DFT results

- am-InGaZnO4, H atom (neighbours In at 1.79 Å (which has 5 O), In at 2.18 Å (5 O); nearest O at 2.76 and 2.79 Å) at an O vacancy holding two H (charge +2; as one H on metal and a hydroxyl; the missing O was bonded to 3 In and 1 Zn; nearest metals In at 2.0 Å, In at 2.3 Å, In at 2.4 Å, Zn at 2.4 Å and Zn at 3.0 Å): r2SCAN (remark: such values missed their lab check, which had only other elements; a learned potential made the glass) ²H quadrupole coupling C_Q (eQV_zz/h) 0.057 MHz, ηQ 0.08